Calculated properties

Hf$_5$W (space group P4/mmm, #123)
functional: r2SCAN+SOC
formation enthalpy: 0.14 eV atom⁻¹

CaMg$_2$WO$_6$ (space group R3, #146)
functional: GGA-PBEsol
formation enthalpy: -2.66 eV atom⁻¹

MgCd$_2$ZnSe$_4$ (space group Cm, #8)
functional: MACE-MPA-0 (machine-learned potential)
formation enthalpy: -0.80 eV atom⁻¹

Ga5N4As (space group Imm2)
functional: LDA
remark: doubtful: it includes the strain energy of another functional's geometry
formation enthalpy: -0.64 eV atom⁻¹

Rb$_2$SiCl$_6$ (space group Fm$\bar{3}$m, #225)
functional: LDA
formation enthalpy: -1.79 eV atom⁻¹

CsKTe (space group P42/mmc)
functional: SG4
formation enthalpy: -0.91 eV atom⁻¹

KNa2H3 (space group Immm)
functional: LDA
formation enthalpy: -0.35 eV atom⁻¹

InGa3PAs3 (space group Pmm2)
functional: LDA
formation enthalpy: -0.29 eV atom⁻¹